Calculated properties

Crystal & Space group & Case & Method & Remark & Result \\
\hline
amorphous SiO2 with 4.1 OH per nm² & - & band of the O-H stretch of hydrogen-bonded OH bonded to Si (the higher in wavenumber of 2 such; one mode per cell) at the reacting site after the step (O)2Hf(NEtMe)2* + H2O → (O)2Hf(NEtMe)(OH)* + HNEtMe (earlier: Hf(NEtMe)4 binds at O-H and loses NEtMe as HNEtMe, then the grafted group loses NEtMe as HNEtMe to another O-H), 1.5 nm² cell & GGA-PBEsol & one small patch, and a learned potential made the glass; the product may have lower forms & mean length of the stretching bonds 0.993 Å \\
amorphous In-Ga oxide (In:Ga = 3:1) & - & O atom (neighbours Ga at 1.96 Å (which has 4 O), Ga at 1.97 Å (4 O), In at 2.17 Å (4 O); 2.24 Å from the defect) at an O vacancy (charge +2; the missing O was bonded to 3 In and 1 Ga; nearest metals Ga at 2.0 Å, In at 2.3 Å, In at 2.7 Å, In at 2.8 Å and In at 3.1 Å) & r²SCAN with half a core hole & such values missed their lab check; a learned potential made the glass & shift of the onset of the O K-edge absorption (relative to the same atom without the defect) 0.30 eV; shift of the centroid of the O K-edge absorption (relative to the same atom without the defect) 0.11 eV \\
interstitial H in amorphous In-Ga-Zn oxide (In:Ga:Zn = 2:3:1) & - & 174-atom sample no. 8 & HISS + transition-state theory with r²SCAN prefactors & a learned potential made the glass; the activation energy is too high, to judge by measurements & log10 of the defect's diffusivity in cm²/s (at 100 °C, Fermi level at the conduction band minimum, with trapping at charge -1) -20.6 \\
hydroxylated α-Al2O3(1-102), with 4.1 terminal OH and 4.1 bridging OH per nm² & - & 1.22 nm² cell & r²SCAN+rVV10 & - & highest occupied level of the slab's upper half (relative to vacuum) -6.55 eV; lowest unoccupied level of the slab's upper half (relative to vacuum) -1.33 eV \\
gaseous S(OEt)2 & - & name: diethoxosulfur & ωB97M-V//ωB97X-D3(BJ) & not checked against measurements & vertical ionization energy 8.51 eV; adiabatic ionization energy 7.87 eV; adiabatic electron affinity 0.04 eV; anion vertical detachment energy 2.56 eV \\
t-phase Hf0.5Zr0.5O2 (P42/nmc) with 12.5% Gd (cation-site basis) and 3.12% compensating O vacancies (O-site basis) & - & in-plane lattice fixed to the polar phase's (111) plane at +2% biaxial strain, most stable orientation of this phase, one Hf14Zr14Gd4O62 special quasirandom structure & DFT-LDA & not checked against measurements; the tetragonal cell is distorted, and is tetragonal only on average; 4f levels left out & computed band gap (counting any defect levels) 3.89 eV \\
Si(100)-(2×1), with one OH and one H on each dimer, and every OH on the same side of the row & - & reacted SO2 (inserted into a surface Si-Si bond), coverage 0.85 per nm² & r²SCAN on r²SCAN+rVV10 geometries & the surface is metastable, as it has a lower form; other products may be lower & shift of the vacuum level by the adsorbate (relative to the adsorbate-free surface) 0.17 eV \\
Ce(C2H3O3)(H2O)7²⁺ (aq) & - & dodecahedral, doublet, ligand bound by 1 carboxyl O, protonated at alcohol O; ligand, in any protonation state: glycolate & ωB97M-V/SMD//B3LYP-D4 with no outer waters & - & intrinsic atomic orbital charge on Ce 1.54 e; intrinsic atomic orbital charge on the glycolate ligand -0.64 e; mean intrinsic atomic orbital charge per water ligand 0.16 e; intrinsic atomic orbital charge on the most positive H 0.431 e; spin population on Ce 1.01 \\
the reaction CH2CHCH* → CHCHCH* + H* on Si-terminated Mo5Si3(110) & - & - & rev-vdW-DF2 & - & C-H distance in the transition state (breaking bond) 1.58 Å; magnitude of the transition state's imaginary frequency (rigid slab) 1036 cm-1; net Bader charge on the adsorbate in the transition state -1.56 e; zero-point correction to the forward barrier -0.15 eV \\
Fe4/Rh(111) & - & unreacted on the surface & r²SCAN+rVV10 & this method missed its lab check; the slab's magnetism may be an artefact & energy of the heaped or upright form less the flat-lying form 1.49 eV \\
SiO2 on Si(110) & - & Si vacancy (charge -1; spin moment 1 μB; 8.6 Å into the Si from the interface; nearest its centre are Si at 1.9 Å, Si at 2.0 Å and Si at 2.1 Å) in a stack & PBEsol on HSE06 geometries & atoms' shifts narrowly missed their lab check; one small model of the interface & initial-state Si 2p binding-energy shift caused by the defect (mean over 4 atoms 3.8 Å from the defect's centre, the lower in value of 2 sorts there) -0.34 eV; initial-state Si 2p binding-energy shift caused by the defect (mean over 3 atoms 3.8 Å from the defect's centre, the higher in value of 2 sorts there) -0.29 eV; initial-state Si 2p binding-energy shift caused by the defect (one atom 3.9 Å from the defect's centre) -0.36 eV; initial-state Si 2p binding-energy shift caused by the defect (one atom 4.4 Å from the defect's centre) -0.25 eV \\
gaseous V(SH)3 & - & name: tris(sulfanyl)vanadium & binary-encounter-Bethe (BEB) theory on G0W0 levels//ωB97X-D3(BJ) & not checked against measurements & electron-impact ionization rate coefficient (Maxwellian electrons, kT = 2 eV) 6.5e-16 m³/s; electron-impact ionization rate coefficient (Maxwellian electrons, kT = 3 eV) 4.9e-15 m³/s; electron-impact ionization rate coefficient (Maxwellian electrons, kT = 5 eV) 2.9e-14 m³/s; electron-impact ionization rate coefficient (Maxwellian electrons, kT = 10 eV) 1.3e-13 m³/s \\
wurtzite AlN & P63mc & Pt on Al's site, neutral, 3 unpaired electrons & PBEsol (partly with r²SCAN force constants) + T-matrix & not checked against measurements; leaves out scattering by the defect's spin or reorientation & lowest resonant phonon-scattering frequency (sharp or broad, from the scattering phase shifts) 2.0 THz \\
MgO & Fm-3m & Ga on Mg's site next to a vacancy of Mg, charge +2, spin 3/2, about C2v symmetry, nucleus: O with 5 Mg at 2.13 to 2.23 Å, with the most spin, mean of 2 alike & PBEsol on HSE06 geometries & - & isotropic ¹⁷O hyperfine coupling a -7.89 MHz; axial ¹⁷O hyperfine coupling b (A∥ = a + 2b) -22.2 MHz; quadrupole coupling eQVzz/h of ¹⁷O -7.68 MHz; net spin on the atom (in its Voronoi cell) 0.501 electrons \\
rutile SnO2 & P42/mnm & chromium-on-tin substitution (Cr_Sn), charge +2, spin 1, about C2v symmetry, nucleus: O with 2 Sn at 2.21 Å and 1 Cr at 2.26 Å, 2.26 Å from the atom with the most spin & r²SCAN on HSE06 geometries & in a test radical the isotropic part was over 25% off the all-electron value & isotropic ¹⁷O hyperfine coupling a -49.6 MHz; axial ¹⁷O hyperfine coupling b (A∥ = a + 2b) -59.8 MHz \\
4H-SiC & P63mc & Ga on Si's site next to Ga on Si's site, 4H polytype, charge -1, spin 1/2, on the hexagonal site of Si and the hexagonal site of Si, about Cs symmetry, nucleus: Si with 4 C at 1.85 to 1.90 Å, 3.56 Å from the atom with the most spin, mean of 2 alike & HSE & the isotropic part lacks core polarization & principal ²⁹Si hyperfine value (smallest in size) 8.27 MHz; principal ²⁹Si hyperfine value (middle in size) 8.65 MHz; principal ²⁹Si hyperfine value (largest in size) 9.00 MHz \\
hydroxylated monoclinic HfO2(-111), with 2.3 terminal OH and 2.3 bridging OH per nm² & - & surface O atom (bonded to Hf, and to Zn of the adsorbate; 0.1 Å above the adsorbate-free surface's top heavy atom) beside the adsorbed product of the step O-H* + O-ZnEt* → (O)2Zn* + C2H6 (earlier: ZnEt2 binds at O-H and loses Et as C2H6), coverage 0.76 per nm² & PBEsol ΔSCF on r²SCAN+rVV10 geometries & its lab check passed, but had no case like this; the product may have lower forms & core-level O 1s binding energy (from the vacuum level of the adsorbate-free surface, calibrated to one measured line) 534.77 eV; core-level O 1s binding-energy shift (relative to the substrate's own line) -0.58 eV \\
Cl/Si0.5Ge0.5(100)-(2×1) at a coverage of 1 Cl per dimer atom & - & one impact of a neutral 25 eV Ne atom, vertical incidence, aimed 0.1 Å from the highest Si, line passing 0.64 Å from an Cl at z = +1.9 Å and 0.10 Å from an Si at z = 0 (z up from the top), slab 0 K & RPBE on r²SCAN geometries & not checked against measurements; one trajectory, not a mean & lasting energy change (of the relaxed slab and whatever left it, at rest, over the untouched slab and the free projectile) 4.00 eV \\
elementary step SiH2CH3* → SiHCH3* + H* on the Si-terminated (210) surface of HfSi (cell with b < c < a) & - & - & harmonic transition-state theory on optB88-vdW//rev-vdW-DF2 & the same calculation in rev-vdW-DF2 missed its lab check on barriers & log10 of the forward rate constant in s⁻¹ (200 °C) 10.5; log10 of the forward rate constant in s⁻¹ (300 °C) 11.0; log10 of the forward rate constant in s⁻¹ (400 °C) 11.3; log10 of the backward rate constant in s⁻¹ (300 °C, per site at unit coverages) 11.6 \\
TaN & P-62m & vacancy-mediated molybdenum diffusion, replacing tantalum, with a tantalum-site vacancy as its partner & PBEsol on r²SCAN geometries & the same calculation in r2SCAN missed its lab check; may not be converged with the cell's size & activation energy of diffusion at a fixed vacancy concentration 4.05 eV \\
a-In–Ga–Zn–O with cation ratio In:Ga:Zn = 1:4:1 & - & O atom (neighbours Ga at 1.91 Å (which has 5 O), Zn at 2.12 Å (4 O), In at 2.12 Å (5 O), In at 2.37 Å (6 O); 2.41 Å from the defect) at an O vacancy (charge +2; the missing O was bonded to 2 Ga and 1 Zn; nearest metals Ga at 1.9 Å, Zn at 2.1 Å, Ga at 2.6 Å, Ga at 3.4 Å and Ga at 3.4 Å) & r²SCAN & not checked against measurements; a learned potential made the glass; includes a lasting rearrangement of the glass; without the cell's charged background, about 0.2 eV higher per unit of positive charge; with the core hole its sign may differ & initial-state O 1s binding-energy shift (relative to its element's mean in the defect-free film) 0.18 eV; initial-state O 1s binding-energy shift (relative to the same atom without the defect) 0.73 eV \\
amorphous In2O3 & - & O atom (bonded to 4 In; 2.93 Å from the defect) at two interstitial H from a split H2 (charge 0; as one H on metal and a hydroxyl; the metals nearest to either H are In at 1.9 Å, In at 2.1 Å, In at 2.6 Å, In at 2.6 Å and In at 3.1 Å) & r²SCAN & not checked against measurements; a learned potential made the glass; includes a lasting rearrangement of the glass; with the core hole its sign may differ & initial-state O 1s binding-energy shift (relative to its element's mean in the defect-free film) -0.22 eV; initial-state O 1s binding-energy shift (relative to the same atom without the defect) -0.14 eV \\
bond-breaking step that turns adsorbed CH2CNH into adsorbed CH2CN plus hydrogen adatom on Co/Si-terminated CoSi2(110) & - & - & rev-vdW-DF2 & - & N-H distance in the transition state (breaking bond) 1.57 Å; magnitude of the transition state's imaginary frequency (rigid slab) 1065 cm-1; net Bader charge on the adsorbate in the transition state -1.60 e; zero-point correction to the forward barrier -0.22 eV \\
a shorted capacitor of polar (Pca21) Hf0.5Zr0.5O2 (001) between O-ended IrO2(100) electrodes & - & 8 cation planes thick, ordered alloy, rutile IrO2 strained to fit the film, abrupt single-domain model, polarization counted from cubic fluorite, with 1 O added for each outermost cation at its top interface & PBEsol on r²SCAN+rVV10 geometries & not checked against measurements; carriers spilled into the film in r2SCAN+rVV10, so barriers and fields reflect a pinned band edge, not the interface; such voltages were far off in lab checks, mostly with the wrong sign & built-in voltage (top electron barrier minus bottom, at zero displacement field) 1.73 V \\